Formula; System; Method; Remark; Al 2p3/2 relative binding energy (substrate line set to zero) [eV]; Al 2p3/2 core-level shift excluding final-state screening, relative to the same line of the substrate [eV]; Core-hole screening contribution to the Al 2p3/2 BE shift relative to the substrate signal [eV]
bare amorphous Al2O3; "surface Al atom (bonded to 3 O, and to C of the adsorbate; level with the adsorbate-free surface's top heavy atom) beside reacted SiMe3(NMe2) (split into C4H12NSi (on Al and O) and CH3 (on Al)), coverage 0.90 per nm²"; r²SCAN ΔSCF on r²SCAN+rVV10 geometries; "its lab check passed, but had no case like this; one small patch, and a learned potential made the glass; other products may be lower"; -1.05; -1.19; 0.14